1. B2Al4N3As3 (P3m1): PET-OMat-S (machine-learned potential) (remark: without LO-TO splitting) highest-frequency Γ mode without LO–TO splitting 1041 cm-1
2. Mg$_2$PdGaO$_6$ (R3): optB86b-vdW DOS near E$_F$ (about ±0.2 eV) 0.596 states/eV per atom
3. InAlTe2 (Cm): DFT (PBEsol) average volume per atom 30 A^3/atom
4. Pd$_4$CuIn$_5$ (P3m1), -2% biaxial strain in the (0001) plane: DFT (r2SCAN) lattice parameter along the a axis 3.164 angstrom, lattice parameter c 21.21 angstrom, D$_{calc}$ 9.601 g cm⁻³, mean distance to the closest neighbouring atom 2.729 angstrom, distance from indium to the closest atom in its first coordination shell 2.715 angstrom, maximum first-shell In–neighbour separation r$_{max}$ 2.788 angstrom